DFT results

[DFT-LDA] layered hexagonal phase of AlN containing calcium at 16.7% and titanium at 16.7% of the cation sites, constrained to stay flat, clamped to the wurtzite phase's (0001) plane at +1% biaxial strain, one quasi-random Al32Ca8Ti8N48 cell (remark: not checked against measurements): total energy relative to the wurtzite-structure film = 222.0 meV per formula unit
[DFT-LDA] layered hexagonal phase of AlN containing zinc at 16.7% and silicon at 16.7% of the cation sites, constrained to stay flat, clamped to the wurtzite phase's (0001) plane at 0% biaxial strain, one quasi-random Al32Zn8Si8N48 cell (remark: not checked against measurements): total energy relative to the wurtzite-structure film = 484.0 meV per formula unit